{"formula": "CaLi2Na2P2", "sg": "R-3m", "case": "uniaxial strain ε = -2.4% along [1-100]", "xc": "PET-OMAD-S+D3(BJ) (machine-learned potential)", "energy difference ΔE with respect to the unstrained lattice [meV per atom]": 3.077, "stress along the uniaxial loading direction (positive for tension) [GPa]": -2.324}
{"formula": "GaCoBa2", "sg": "R3m", "case": "uniaxial strain ε = +0.5% along [11-20]", "xc": "r²SCAN+rVV10", "remark": "doubtful", "average electron speed at the Fermi level [10⁵ m/s]": 1.953}
{"formula": "yttrium pyrogermanate", "sg": "C2/m", "case": "(001) plane strained biaxially by +2%", "xc": "hybrid DFT (HSE06)", "lattice parameter along the a axis [Å]": 7.114, "b lattice parameter [Å]": 9.342, "c-axis length [Å]": 4.863, "mass density [g/cm^3]": 4.587, "average nearest-neighbor distance [Å]": 1.843, "shortest Ge–neighbor distance in the first coordination shell [Å]": 1.748}
{"formula": "HgRb2Te", "sg": "Fm-3m", "case": "constrained to the K2HgTe lattice", "xc": "DFT (PBEsol)", "calculated E_gap [eV]": 1.91}
{"formula": "SnAs3", "sg": "Pmm2", "xc": "vdW-DF3-opt2", "formation energy [eV atom⁻¹]": 0.00}
{"formula": "Ga4AlN3O3", "sg": "Pmm2", "xc": "DFT (PBEsol)", "electron effective mass m* [mₑ]": 0.26}
{"formula": "SnPdRhHf", "sg": "F-43m", "xc": "r²SCAN-L", "cell volume per atom [Å³ per atom]": 17.4}
{"formula": "TiBaN2", "sg": "P4/nmm", "case": "constrained to the BaHfN2 lattice", "xc": "sX-LDA", "calculated minimum direct band gap [eV]": 1.963}